{"formula": "amorphous InGaZnO4 (cooled at 3 K/ps)", "case": "O atom (neighbours Ga at 1.81 Å (which has 3 O), Zn at 1.96 Å (4 O), In at 2.19 Å (6 O); 3.05 Å from the defect) at an O vacancy (charge +1; the missing O was bonded to 2 Ga and 1 Zn; nearest metals Ga at 1.8 Å, Zn at 2.0 Å, Ga at 2.6 Å, Ga at 3.0 Å and Zn at 3.5 Å)", "xc": "HSE06 on r2SCAN geometries", "remark": "a learned potential made the glass; this form is never the stable one in HSE06", "s-orbital spin population in the atom's PAW sphere [electrons]": 0.007, "atomic p spin population (PAW sphere) [electrons]": 0.064}